model 3 of the SiO$_2$/Si(001) interface, Si atom (bonded to 4 Si at 2.34 to 2.37 Å; 3.9 Å from the defect's centre; 8.8 Å into the Si from the interface) at a Si vacancy (charge 0; 8.8 Å into the Si from the interface) in a stack by HSE06 ΔSCF (remark: atoms' shifts narrowly missed their lab check; one small model of the interface; the frozen core made Si's shifts 12% too large in test molecules) → core-level Si 2p binding-energy shift (relative to the same atom without the defect) -0.11 eV
tetragonal ZrSiO$_4$ (I4$_1$/amd, tetragonal), point defect $\mathrm{V_{O}}$, charge +2, atom: Si with 4 O at 1.60 to 1.75 Å, 2.5 Å from the defect by HSE06 ΔSCF on r2SCAN geometries (remark: such values missed their lab check; the frozen core may make Si's shifts 10 to 20% too large) → core-level Si 2p binding-energy shift (relative to the perfect crystal) 0.96 eV